Computed values

Within ωB97M-V/C-PCM//B3LYP-D4, Si–N bond cleavage by H3PO4 together with H3O⁺ in the silicon nitride cluster model Si(NHSiH3)2F-NHSiH3 in aqueous solution (microsolvated by 3 additional H2O, c(preassociated etchant) = 1 mol/L, competing associative path, not the lowest path found) (remark: this method missed its lab check; ωB97M-V's Si-N barriers are far below those from measured etch rates) is found to have a largest free energy barrier at 25 °C measured from the reactants or any preceding minimum of 49.3 kJ mol⁻¹. the aqueous cleavage of the Ti-N bond of Ti(OOH)(OH)2-NHTi(OH)3 (a cluster model of titanium nitride in peroxide) by HF2⁻ (3 additional explicit waters, etchant concentration 1 mol L⁻¹, via initial coordination of the entering ligand to the metal, not the lowest route located) was studied in LC-ωPBE-D3(BJ)/SMD//B3LYP-D4 (remark: this method missed its lab check; the metal has fewer neighbors than in many solids, so may react far more easily than its film; the metal may hold too few waters; ωB97M-V's barriers on metals are below measured ones; forms with a further bridge, which can be much lower, were left out), where its largest free energy barrier at 25 °C measured from the reactants or any preceding minimum equals 28.4 kJ mol⁻¹. the aqueous cleavage of the Si-Sb bond of Si(OH)3-SbH2 (a cluster model of antimony-doped silicon) by F⁻ (3 further explicit waters, etchant at 1 mol/L, associative path) was studied in r2SCAN-D4/SMD//B3LYP-D4 (remark: this method missed its lab check), where its largest free energy barrier at 25 °C measured from the reactants or any preceding minimum equals 34.4 kJ mol⁻¹ and its lg(k/s⁻¹) per bond from Eyring theory at 25 °C and c(etchant) = 1 mol/L equals 6.8. the Ge-O bond-breaking step in the wet etch of GeF3-OSi(OH)3 (cluster model of Ge silicate) by aqueous HF with H3O⁺ (microsolvated by 3 additional H2O, c(preassociated etchant) = 1 mol/L, competing associative path, not the lowest path found) was studied in ωB97M-V/SMD//B3LYP-D4 (remark: this method missed its lab check; rough, as a constrained structure stands in for a saddle), where its largest free energy barrier at 25 °C measured from the reactants or any preceding minimum equals 40.1 kJ mol⁻¹. Within ωB97M-V/SMD//B3LYP-D4, the combined attack of HF and H3O⁺ on a Ge(SiH3)3-SiH3 cluster representing SiGe with Ge–Si bond rupture in aqueous medium (explicit solvation by 3 extra waters, 1 molar etchant in preassociated form, direct channel, not via an adduct) (remark: this method missed its lab check; a lower path may exist; ωB97M-V's barriers for Ge and SiGe are far above those from measured etch rates) is found to have a largest free energy barrier at 25 °C measured from the reactants or any preceding minimum of 198.6 kJ mol⁻¹ and a log10 of the pseudo-first-order Eyring rate constant per bond in s⁻¹ at 25 °C and 1 mol/L preassociated etchant of -22.0. Within ωB97M-V/SMD//B3LYP-D4, the aqueous cleavage of the B-O bond of [B(OH)3-OSiH3]⁻ (a cluster model of borosilicate glass) by HF (3 further explicit waters, etchant at 1 mol/L, dissociative path) (remark: this method missed its lab check) is found to have a largest free energy barrier at 25 °C measured from the reactants or any preceding minimum of 32.8 kJ mol⁻¹ and a lg(k/s⁻¹) per bond from Eyring theory at 25 °C and c(etchant) = 1 mol/L of 7.0. the Ge–Si bond oxidation reaction between Ge(OH)3-SiH3 (cluster representation of SiGe) and the aqueous H2O2/NH3 system (3 additional explicit water molecules, 1 M preassociated etchant, stepwise oxidation) was studied in PBE0-D3(BJ)/SMD//B3LYP-D4 (remark: this method missed its lab check; ωB97M-V's barriers for Ge and SiGe are far above those from measured etch rates), where its largest free energy barrier at 25 °C measured from the reactants or any preceding minimum equals 42.8 kJ mol⁻¹ and its log10 of the pseudo-first-order Eyring rate constant per bond in s⁻¹ at 25 °C and 1 mol/L preassociated etchant equals 5.3. Si–O bond hydrolysis of SiH2(SiH3)–OH (Si cluster model) in water (in neat water with 3 additional explicit waters, associative route) was studied in ωB97M-V/C-PCM//B3LYP-D4 (remark: this method missed its lab check), where its largest free energy barrier at 25 °C measured from the reactants or any preceding minimum equals 103.7 kJ mol⁻¹ and its log10 of the pseudo-first-order Eyring rate constant per bond in s⁻¹ at 25 °C in pure water equals -5.4. the NH3-assisted hydrolysis of the Si–Si bond in the silicon cluster model SiF3-SiH3 in aqueous solution (extra explicit waters: 3, etchant: 1 M, mechanism: associative, path: alternative to the lowest found) was studied in ωB97M-V/SMD//B3LYP-D4 (remark: this method missed its lab check), where its largest free energy barrier at 25 °C measured from the reactants or any preceding minimum equals 75.2 kJ mol⁻¹. Ta–N bond cleavage in TaO(OH)2-NHTaO(OH)2 (a cluster model of an oxidized tantalum nitride surface) by H3PO4 in aqueous solution (3 added explicit waters, c(etchant) = 1 mol/L, via initial addition of the new group to the metal) was studied in ωB97M-V/C-PCM//B3LYP-D4 (remark: this method missed its lab check; another path, with a much lower barrier, may be taken instead; rough, as its top isn't a saddle; the metal has fewer neighbors than in many solids, so may react far more easily than its film; the metal may hold too few waters; ωB97M-V's barriers on metals are below measured ones; forms with a further bridge, which can be much lower, were left out), where its largest free energy barrier at 25 °C measured from the reactants or any preceding minimum equals 55.9 kJ mol⁻¹ and its lg(k/s⁻¹) per bond from Eyring theory at 25 °C and c(etchant) = 1 mol/L equals 3.0. hydrolytic Si–F bond cleavage by aqueous acid (H3O⁺) in the Si(SiH3)3–F cluster model of halogen-etched Si (plus 4 explicit H2O, etchant conc. 1 M, proceeding associatively) was studied in PBE0-D3(BJ)/SMD//B3LYP-D4 (remark: this method missed its lab check; rough, as its top isn't a saddle; probably too high, as the hydronium must stay beside the bond), where its largest free energy barrier at 25 °C measured from the reactants or any preceding minimum equals 76.9 kJ mol⁻¹ and its lg(k/s⁻¹) per bond from Eyring theory at 25 °C and c(etchant) = 1 mol/L equals -0.7. the breaking of the germanium–oxygen bond of Ge(OH)3-OSiH3, a cluster mimicking the oxide formed from SiGe, by the F⁻ ion in water (plus 4 explicit H2O, etchant conc. 1 M, proceeding associatively) was studied in PBE0-D3(BJ)/SMD//B3LYP-D4 (remark: this method missed its lab check), where its largest free energy barrier at 25 °C measured from the reactants or any preceding minimum equals 51.9 kJ mol⁻¹ and its lg(k/s⁻¹) per bond from Eyring theory at 25 °C and c(etchant) = 1 mol/L equals 3.7. the aqueous cleavage of the Si-Si bond of SiF3-Si(SiH3)(GeH3)2 (a cluster model of SiGe) by OH⁻ (3 further explicit waters, etchant at 1 mol/L, associative path) was studied in ωB97M-V/C-PCM//B3LYP-D4 (remark: this method missed its lab check), where its largest free energy barrier at 25 °C measured from the reactants or any preceding minimum equals 46.0 kJ mol⁻¹ and its lg(k/s⁻¹) per bond from Eyring theory at 25 °C and c(etchant) = 1 mol/L equals 4.7. Within ωB97M-V/C-PCM//B3LYP-D4, Ge–N bond cleavage in GeF3-NHGe(OH)3 (a cluster model of an oxidized germanium nitride surface) by H3PO4 in aqueous solution (plus 3 explicit H2O, etchant conc. 1 M, proceeding associatively) (remark: this method missed its lab check) is found to have a largest free energy barrier at 25 °C measured from the reactants or any preceding minimum of 64.9 kJ mol⁻¹ and a lg(k/s⁻¹) per bond from Eyring theory at 25 °C and c(etchant) = 1 mol/L of 1.4. the cleavage of the Ge–O bond by H3PO4 in water for the Ge(OH)3-OSiH3 cluster model of oxidized SiGe (1 further explicit water, [etchant] = 1 M, associative path, not the lowest found) was studied in ωB97M-V/SMD//B3LYP-D4 (remark: this method missed its lab check), where its largest free energy barrier at 25 °C measured from the reactants or any preceding minimum equals 48.3 kJ mol⁻¹. the aqueous cleavage of the B-O bond of BF2-OSi(OH)3 (a cluster model of borosilicate glass) by F⁻ with NH4⁺ (3 further explicit waters, etchant at 1 mol/L, its parts already together, associative path) was studied in ωB97M-V/SMD//B3LYP-D4 (remark: this method missed its lab check), where its Gibbs free energy of activation ΔG‡ at 25 °C for the greatest climb from the reactants or any previously reached minimum (whether or not on the path) equals 107.4 kJ mol⁻¹ and its log10 of the pseudo-first-order Eyring rate constant per bond in s⁻¹ at 25 °C and 1 mol/L preassociated etchant equals -6.0. Within ωB97M-V/SMD//B3LYP-D4, the aqueous cleavage of the Si-O bond of Si(C6H5)(OH)2-OSiH3 (a cluster model of a low-k film or a silane's monolayer) by acid hydrolysis with H3O⁺ (plus 3 explicit H2O, etchant conc. 1 M, proceeding associatively) (remark: this method missed its lab check; probably too high, as the hydronium must stay beside the bond) is found to have a largest free energy barrier at 25 °C measured from the reactants or any preceding minimum of 79.7 kJ mol⁻¹, a lg(k/s⁻¹) per bond from Eyring theory at 25 °C and c(etchant) = 1 mol/L of -1.2 and a log10 k_Eyring (second order, per bond, k in L mol⁻¹ s⁻¹, dilute limit, 25 °C) of -1.2. Within PBE0-D3(BJ)/SMD//B3LYP-D4, the aqueous reaction in which water, helped by NH3, cleaves the Si-O bond of Si(OH)3-OGe(OH)3, a model cluster of the oxide of SiGe (plus 3 explicit H2O, etchant conc. 1 M, proceeding associatively) (remark: this method missed its lab check) is found to have a largest free energy barrier at 25 °C measured from the reactants or any preceding minimum of 62.9 kJ mol⁻¹ and a lg(k/s⁻¹) per bond from Eyring theory at 25 °C and c(etchant) = 1 mol/L of 1.8. Within ωB97M-V/SMD//B3LYP-D4, H2O2/NH3 oxidation of the Ge-Ge bond in Ge(GeH3)2(OH)-GeH3, a cluster model of germanium, in water (3 additional explicit water molecules, 1 M preassociated etchant, stepwise oxidation) (remark: this method missed its lab check; ωB97M-V's barriers for Ge and SiGe are far above those from measured etch rates) is found to have a largest free energy barrier at 25 °C measured from the reactants or any preceding minimum of 108.3 kJ mol⁻¹ and a log10 of the pseudo-first-order Eyring rate constant per bond in s⁻¹ at 25 °C and 1 mol/L preassociated etchant of -6.2. Within ωB97M-V/SMD//B3LYP-D4, the aqueous reaction SiF3-N(SiH3)2 + F⁻ (Si–N cleavage, SiN_x cluster model) (extra explicit waters: 4, etchant: 1 M, mechanism: associative, path: alternative to the lowest found) (remark: this method missed its lab check; rough, as a constrained structure stands in for a saddle; ωB97M-V's Si-N barriers are far below those from measured etch rates) is found to have a largest free energy barrier at 25 °C measured from the reactants or any preceding minimum of 54.9 kJ mol⁻¹. the aqueous cleavage of the Ge-Ge bond of Ge(OGeH3)(GeH3)2-GeH3 (a cluster model of germanium under its native oxide) by HF2⁻ (explicit solvation by 3 extra waters, 1 molar etchant, direct channel, not via an adduct) was studied in LC-ωPBE-D3(BJ)/SMD//B3LYP-D4 (remark: this method missed its lab check; ωB97M-V's barriers for Ge and SiGe are far above those from measured etch rates), where its largest free energy barrier at 25 °C measured from the reactants or any preceding minimum equals 141.0 kJ mol⁻¹ and its lg(k/s⁻¹) per bond from Eyring theory at 25 °C and c(etchant) = 1 mol/L equals -11.9. Within ωB97M-V/SMD//B3LYP-D4, the aqueous cleavage of the Si-Si bond of SiH(SiH3)2-SiH3 (a cluster model of silicon) by F⁻ (2 further explicit waters, etchant at 1 mol/L, associative path) (remark: this method missed its lab check) is found to have a largest free energy barrier at 25 °C measured from the reactants or any preceding minimum of 94.4 kJ mol⁻¹, a lg(k/s⁻¹) per bond from Eyring theory at 25 °C and c(etchant) = 1 mol/L of -3.7 and a log10 k_Eyring (second order, per bond, k in L mol⁻¹ s⁻¹, dilute limit, 25 °C) of -3.7. the SiF3-C2H5 cluster (modelling a low-k film, as deposited or after a plasma) undergoing Si-C bond cleavage by OH⁻ in water (extra explicit waters: 3, etchant: 1 M, mechanism: associative, path: alternative to the lowest found) was studied in LC-ωPBE-D3(BJ)/SMD//B3LYP-D4 (remark: this method missed its lab check), where its largest free energy barrier at 25 °C measured from the reactants or any preceding minimum equals 146.1 kJ mol⁻¹. the aqueous cleavage of the Sn-O bond of Sn(OH)3-OIn(OH)2(H2O) (a cluster model of an oxide of In, Ga, Zn or Sn, such as IGZO or ITO) by H3PO4 (3 further explicit waters, etchant at 1 mol/L, a second alternative to the lowest path found, a path on which the metal first binds the new group) was studied in PBE0-D3(BJ)/SMD//B3LYP-D4 (remark: this method missed its lab check; rough, as a constrained structure stands in for a saddle; the metal has fewer neighbors than in many solids, so may react far more easily than its film; the metal may hold too few waters; ωB97M-V's barriers on metals are below measured ones; forms with a further bridge, which can be much lower, were left out), where its largest free energy barrier at 25 °C measured from the reactants or any preceding minimum equals 58.7 kJ mol⁻¹. Si–N bond cleavage in the silicon oxynitride cluster model Si(OSiH3)2(NH2)-NHSiH3 by H2F3⁻ in aqueous solution (microsolvated by 3 additional waters, etchant at 1 mol L⁻¹, second alternative to the lowest-energy path found, associative mechanism) was studied in ωB97M-V/C-PCM//B3LYP-D4 (remark: this method missed its lab check; ωB97M-V's Si-N barriers are far below those from measured etch rates), where its largest free energy barrier at 25 °C measured from the reactants or any preceding minimum equals 56.0 kJ mol⁻¹. Within ωB97M-V/C-PCM//B3LYP-D4, the aqueous cleavage of the Zn-O bond of Zn(OH)(H2O)2-OIn(OH)2(H2O) (a cluster model of an oxide of In, Ga, Zn or Sn, such as IGZO or ITO) by H2O2 (keeping its O-O bond) (3 added explicit waters, c(etchant) = 1 mol/L, via initial addition of the new group to the metal) (remark: this method missed its lab check; the metal has fewer neighbors than in many solids, so may react far more easily than its film; the metal may hold too few waters; ωB97M-V's barriers on metals are below measured ones; forms with a further bridge, which can be much lower, were left out) is found to have a largest free energy barrier at 25 °C measured from the reactants or any preceding minimum of 32.5 kJ mol⁻¹ and a lg(k/s⁻¹) per bond from Eyring theory at 25 °C and c(etchant) = 1 mol/L of 7.1. Within r2SCAN-D4/SMD//B3LYP-D4, SiF3-Si(SiH3)(GeH3)2 as a SiGe cluster model, Si-Si bond oxidized by CH3CO3H(aq) (3 extra explicit H2O, [etchant] = 1 M, multistep oxidation pathway) (remark: this method missed its lab check) is found to have a largest free energy barrier at 25 °C measured from the reactants or any preceding minimum of 31.0 kJ mol⁻¹ and a lg(k/s⁻¹) per bond from Eyring theory at 25 °C and c(etchant) = 1 mol/L of 7.4. the aqueous-phase hydrolysis of the Al-N linkage by H3O⁺ in the Al(OH)F(H2O)-NHAl(OH)2(H2O) cluster representing AlN (3 extra explicit H2O, [etchant] = 1 M, hydrolysis pathway) was studied in PBE0-D3(BJ)/SMD//B3LYP-D4 (remark: this method missed its lab check; the metal has fewer neighbors than in many solids, so may react far more easily than its film; the metal may hold too few waters; ωB97M-V's barriers on metals are below measured ones; forms with a further bridge, which can be much lower, were left out), where its largest free energy barrier at 25 °C measured from the reactants or any preceding minimum equals 65.9 kJ mol⁻¹ and its lg(k/s⁻¹) per bond from Eyring theory at 25 °C and c(etchant) = 1 mol/L equals 1.2. the aqueous cleavage of the Si-Si bond of SiH-Si at a corner of a ten-atom cage cut from silicon and capped with H, as on a (111) face (a cluster model of silicon) by acid hydrolysis with H3O⁺ (3 further explicit waters, etchant at 1 mol/L, direct path with no adduct) was studied in LC-ωPBE-D3(BJ)/SMD//B3LYP-D4 (remark: this method missed its lab check; probably too high, as the hydronium must stay beside the bond), where its largest free energy barrier at 25 °C measured from the reactants or any preceding minimum equals 205.1 kJ mol⁻¹ and its lg(k/s⁻¹) per bond from Eyring theory at 25 °C and c(etchant) = 1 mol/L equals -23.1. Within r2SCAN-D4/SMD//B3LYP-D4, the aqueous Ge(SiH3)(OH)F-SiH3 + HF reaction (Ge–Si cleavage, SiGe cluster model) (extra explicit waters: 3, etchant: 1 M, mechanism: associative, path: alternative to the lowest found) (remark: this method missed its lab check; ωB97M-V's barriers for Ge and SiGe are far above those from measured etch rates) is found to have a largest free energy barrier at 25 °C measured from the reactants or any preceding minimum of 151.8 kJ mol⁻¹. the aqueous oxidation of the Si-As bond of SiH2(OH)-AsH2 (a cluster model of arsenic-doped silicon) by ClO⁻ (extra explicit H2O: 3, etchant: 1 mol/L, mechanism: one-step oxidation) was studied in LC-ωPBE-D3(BJ)/SMD//B3LYP-D4 (remark: this method missed its lab check; only the oxidant's O transfer was searched, and its Cl transfer may be much faster), where its largest free energy barrier at 25 °C measured from the reactants or any preceding minimum equals 40.7 kJ mol⁻¹ and its lg(k/s⁻¹) per bond from Eyring theory at 25 °C and c(etchant) = 1 mol/L equals 5.7. Within r2SCAN-D4/SMD//B3LYP-D4, the aqueous cleavage of the Ge-Si bond of GeH(SiH3)(OH)-SiH3 (a cluster model of SiGe) by NH2O⁻ (3 further explicit waters, etchant at 1 mol/L, direct path with no adduct) (remark: this method missed its lab check; ωB97M-V's barriers for Ge and SiGe are far above those from measured etch rates) is found to have a largest free energy barrier at 25 °C measured from the reactants or any preceding minimum of 92.1 kJ mol⁻¹ and a lg(k/s⁻¹) per bond from Eyring theory at 25 °C and c(etchant) = 1 mol/L of -3.3.